Formula & Symmetry & Case & Functional & Remark & Result \\
\hline
CH$_3$C(O)O on Rh(211) & - & - & rev-vdW-DF2 & this method missed its lab check & E$_{form}$ (ref. CH$_4$(g), H$_2$O(g), H$_2$(g)) 1.01 eV \\
H-covered Si(001)-2×1, with one P atom just under the site & - & reaction PH3(g) + H* → PH2* + H2(g) (exchange with a surface group; the two bonds swap partners) at a surface Si atom, 2.36 nm² cell & r²SCAN+rVV10 & - & P-Si internuclear distance across the new bond in the optimized product structure 2.27 angstrom \\
unpassivated silicon (100) in the p(2×2) tilted-dimer structure & - & surface Si atom (bonded to 3 Si, and to O of the adsorbate; 0.3 Å below the adsorbate-free surface's top heavy atom) beside reacted MoOCl4 (split into Cl2MoO (on Si) and 2 × Cl (on Si)), at a coverage of 0.85/nm² & HSE06 ΔSCF on r²SCAN+rVV10 geometries & its lab check passed, but had no case like this; other products may be lower & silicon 2p3/2 ionisation energy referred to the adsorbate-free surface's vacuum level after calibration against a single measured line 105.53 eV; Si 2p3/2 BE shift from the substrate signal 1.24 eV \\
Σ5 (210)[001] symmetric tilt coincidence-site-lattice boundary in CsCl-type RuAl with Cl occupying the Ru site & - & solute on the Ru site 1.9 Å away from the interface plane, boundary area of 1.19 nm² per solute atom & DFT-r2SCAN & not checked against measurements & solute binding energy relative to a substitutional site in bulk RuAl, negative if bound -0.27 eV \\
gaseous SnF(NH2) & - & name: amidofluorotin & ωB97M-V//ωB97X-D3(BJ) & - & ground state multiplicity M 1 \\
In-substituted AlN in the layered hexagonal phase, kept flat, with In at 8.33% cation-site occupancy & - & wz (0001) in-plane lattice, ε$_∥$ = +2%, 1 SQS, Al$_{44}$In$_4$N$_{48}$ & DFT-PBEsol & not checked against measurements & lattice parameter a 3.209 angstrom; c lattice parameter 4.416 angstrom \\
CH$_3$O-covered Hf/N-terminated HfN(100) & - & cell cross-section 1.03 nm^2 & RPBE//rev-vdW-DF2 & not checked against measurements; the program warned about an electronic state & coverage-dependent average formation energy per adsorbate, θ = 1.0 nm⁻², relative to CH$_4$, H$_2$O and H$_2$ in the gas phase -0.25 eV; coverage-dependent average formation energy per adsorbate, θ = 7.8 nm⁻², relative to CH$_4$, H$_2$O and H$_2$ in the gas phase -0.15 eV; coverage-dependent average formation energy per adsorbate, θ = 8.8 nm⁻², relative to CH$_4$, H$_2$O and H$_2$ in the gas phase -0.06 eV; coverage-dependent average formation energy per adsorbate, θ = 9.7 nm⁻², relative to CH$_4$, H$_2$O and H$_2$ in the gas phase 0.15 eV \\
Hf & P63/mmc & N migration by the interstitial mechanism, in the fastest direction, nearly isotropic, under 1 bar each of NH3 and H2, as if the solution stayed dilute and no compound formed & r²SCAN + harmonic transition-state theory & this method missed its lab check on diffusivities; beyond the dilute limit, so only a formal value & log₁₀[Φ/(atoms m⁻¹ s⁻¹)] at 100 °C 35.3; log₁₀[Φ/(atoms m⁻¹ s⁻¹)] at 400 °C 30.3; log₁₀[Φ/(atoms m⁻¹ s⁻¹)] at 800 °C 28.1 \\
hydroxylated monoclinic ZrO$_2$($\bar{1}$11) with 4.5 bridging OH nm⁻² & - & reaction O-H* + MoOF4 → O-MoOF3* + HF, 10 Pa gas pressure, 1.33 nm² cell & transition-state theory on HSE06-D3(BJ)//r²SCAN+rVV10 & not checked against measurements; other bonds change too & E$_a$,des of the gaseous product at 250 °C (Arrhenius) 0.76 eV; log10 of the first-order rate constant for desorption of the gaseous product in s⁻¹ at 250 °C 8.5 \\
amorphous SiO$_2$ with 4.1 OH/nm² & - & RuO4 adsorbed on a full inhibitor layer of pivalic acid (bound by tBuCOOH + OH* → C5H9O2* + H2O; 2.8 per nm²), simulation cell cross-section 1.45 nm² & r²SCAN+rVV10 & one patch of a glass that a learned potential made; the slab has a lower form & d(Ru_mol···O_inh), shortest 3.32 angstrom; h(Ru) of the precursor above the uppermost heavy atom of the unperturbed layer -2.0 angstrom; net Bader charge on the adsorbed molecule -0.06 e \\
gaseous GaCl2(NEt2) & - & name: dichloro(diethylamido)gallium & binary-encounter-Bethe (BEB) theory on Hartree-Fock orbitals with an ωB97M-V threshold & not checked against measurements & maximum total electron ionization cross section σ$_{max}$ 20.9 Å²; energy of the electron-impact ionisation cross-section maximum 76 eV \\
AlN(0001), with NH2 on three in four of the top Al atoms and NH3 on the rest, carrying the product of Ru(tmm)(CO)3 → Ru(tmm)(CO)2* + CO & - & reaction Ru(tmm)(CO)2* + H2 → RuH(CO)2(tmm·H)* (and then RuC6H8O2 leaves to the gas), 1.00 nm² cell, gas at 10 Pa & transition-state theory on optB88-vdW//r²SCAN+rVV10 & not checked against measurements; the polar slab has an unscreened field; the precursor's own reaction is doubtful; the saddle may be that of another motion & log10(k/s⁻¹) from the adsorbed state at 250 °C 3.5 \\